Computed values

C20H40CoN4O12 (space group P-1) was studied in r2SCAN+rVV10, where its electron effective mass mn* (density of states) equals 8.3 m_e, its effective DOS Nc (T = 300 K) equals 6e+20 cm^-3, its E(next same-spin CB) − E(lowest CB) equals 0.00 eV, its spin splitting between the conduction band edges equals 0.06 eV, its hole effective mass mp* equals 39 m_e and its m*_DOS,h equals 8.8 m_e.
Within r2SCAN+rVV10, PbLaInCl6 (space group P-31c) is found to have an electron effective mass mn* (density of states) of 14 m_e, an effective DOS Nc (T = 300 K) of 1.3e+21 cm^-3, a splitting between the lowest and second-lowest conduction bands of 0.00 eV, a hole effective mass mp* of 2.3 m_e, a m*_DOS,h of 2.9 m_e and a valence band effective density of states Nv at 300 K of 1.2e+20 cm^-3.
lithium strontium manganese bromide (Li₂SrMnBr₆) (space group R3) was studied in r2SCAN+U+rVV10, where its electron effective mass mn* (density of states) equals 12 m_e, its effective DOS Nc (T = 300 K) equals 1.1e+21 cm^-3, its E(next same-spin CB) − E(lowest CB) equals 0.01 eV, its spin splitting between the conduction band edges equals 0.00 eV, its hole effective mass mp* equals 5.9 m_e and its m*_DOS,h equals 7.8 m_e.
Within r2SCAN+rVV10, cesium lithium zinc chloride (CsLiZnCl₄) (space group P2₁/m) is found to have an electron effective mass mn* (density of states) of 0.47 m_e, an effective DOS Nc (T = 300 K) of 8.1e+18 cm^-3, a splitting between the lowest and second-lowest conduction bands of 0.99 eV, a hole effective mass mp* of 1.8 m_e, a m*_DOS,h of 4.7 m_e and a valence band effective density of states Nv at 300 K of 2.6e+20 cm^-3.
strontium aluminum tungsten oxide (Sr₂AlWO₆) (space group I4/mmm) was studied in r2SCAN+U, where its electron effective mass mn* (density of states) equals 2.5 m_e, its effective DOS Nc (T = 300 K) equals 9.9e+19 cm^-3, its E(next same-spin CB) − E(lowest CB) equals 0.07 eV, its hole effective mass mp* equals 2.9 m_e, its m*_DOS,h equals 4.7 m_e and its valence band effective density of states Nv at 300 K equals 2.5e+20 cm^-3.
Cs4K2CuSi2O8 (space group P42/mnm) was studied in r2SCAN, where its electron effective mass mn* (density of states) equals 12 m_e, its effective DOS Nc (T = 300 K) equals 1.1e+21 cm^-3, its E(next same-spin CB) − E(lowest CB) equals 0.00 eV, its spin splitting between the conduction band edges equals 1.41 eV, its hole effective mass mp* equals 22 m_e and its m*_DOS,h equals 11 m_e.
Y3NTe3 (space group P21/c) was studied in r2SCAN+rVV10, where its electron effective mass mn* (density of states) equals 1.8 m_e, its effective DOS Nc (T = 300 K) equals 6e+19 cm^-3, its splitting between the lowest and second-lowest conduction bands equals 0.09 eV, its hole effective mass mp* equals 0.47 m_e, its m*_DOS,h equals 0.55 m_e and its valence band effective density of states Nv at 300 K equals 1e+19 cm^-3.
Within r2SCAN, Ca2AuP (space group P21/m) is found to have an electron effective mass mn* (density of states) of 0.73 m_e, an effective DOS Nc (T = 300 K) of 1.6e+19 cm^-3, a splitting between the lowest and second-lowest conduction bands of 0.35 eV, a hole effective mass mp* of 0.63 m_e, a m*_DOS,h of 1.2 m_e and a valence band effective density of states Nv at 300 K of 3.3e+19 cm^-3.
KZnAsCl₆ (space group P312) was studied in r2SCAN+rVV10, where its electron effective mass mn* (density of states) equals 2.4 m_e, its effective DOS Nc (T = 300 K) equals 9e+19 cm^-3, its splitting between the lowest and second-lowest conduction bands equals 0.28 eV, its hole effective mass mp* equals 15 m_e, its m*_DOS,h equals 22 m_e and its valence band effective density of states Nv at 300 K equals 2.6e+21 cm^-3.
K2ThF6 (space group Immm) was studied in r2SCAN, where its electron effective mass mn* (density of states) equals 15 m_e, its effective DOS Nc (T = 300 K) equals 1.5e+21 cm^-3, its splitting between the lowest and second-lowest conduction bands equals 0.26 eV, its hole effective mass mp* equals 11 m_e, its m*_DOS,h equals 21 m_e and its valence band effective density of states Nv at 300 K equals 2.5e+21 cm^-3.
Sr₃Sc₂(SeO₃)₆ (space group R-3c) was studied in r2SCAN, where its electron effective mass mn* (density of states) equals 6.2 m_e, its effective DOS Nc (T = 300 K) equals 3.9e+20 cm^-3, its splitting between the lowest and second-lowest conduction bands equals 0.00 eV, its hole effective mass mp* equals 24 m_e, its m*_DOS,h equals 17 m_e and its valence band effective density of states Nv at 300 K equals 1.8e+21 cm^-3.
cesium actinium tantalum oxide (Cs₃AcTa₂O₈) (space group P-3m1) was studied in r2SCAN, where its electron effective mass mn* (density of states) equals 0.45 m_e, its effective DOS Nc (T = 300 K) equals 7.6e+18 cm^-3, its splitting between the lowest and second-lowest conduction bands equals 0.36 eV, its hole effective mass mp* equals 8.3 m_e, its m*_DOS,h equals 15 m_e and its valence band effective density of states Nv at 300 K equals 1.4e+21 cm^-3.
Ba₂HgO₂At₂ (space group C2/m) was studied in r2SCAN+rVV10, where its electron effective mass mn* (density of states) equals 0.38 m_e, its effective DOS Nc (T = 300 K) equals 5.8e+18 cm^-3, its splitting between the lowest and second-lowest conduction bands equals 1.33 eV, its hole effective mass mp* equals 1.0 m_e, its m*_DOS,h equals 1.9 m_e and its valence band effective density of states Nv at 300 K equals 6.6e+19 cm^-3.
barium indium arsenide (Ba₃In₂As₄) (space group C2/c) was studied in r2SCAN+rVV10, where its electron effective mass mn* (density of states) equals 0.35 m_e, its effective DOS Nc (T = 300 K) equals 5.2e+18 cm^-3, its splitting between the lowest and second-lowest conduction bands equals 0.16 eV, its hole effective mass mp* equals 0.46 m_e, its m*_DOS,h equals 0.56 m_e and its valence band effective density of states Nv at 300 K equals 1.1e+19 cm^-3.
Within r2SCAN, MgGeO₃ (space group Pmma) is found to have an electron effective mass mn* (density of states) of 0.36 m_e, an effective DOS Nc (T = 300 K) of 5.4e+18 cm^-3, a splitting between the lowest and second-lowest conduction bands of 1.48 eV, a hole effective mass mp* of 2.5 m_e, a m*_DOS,h of 3.0 m_e and a valence band effective density of states Nv at 300 K of 1.3e+20 cm^-3.
glaserite-type K₃Na(SeO₄)₂ was studied in r2SCAN, where its electron effective mass mn* (density of states) equals 0.57 m_e, its effective DOS Nc (T = 300 K) equals 1.1e+19 cm^-3, its splitting between the lowest and second-lowest conduction bands equals 1.14 eV, its hole effective mass mp* equals 7.7 m_e, its m*_DOS,h equals 21 m_e and its valence band effective density of states Nv at 300 K equals 2.4e+21 cm^-3.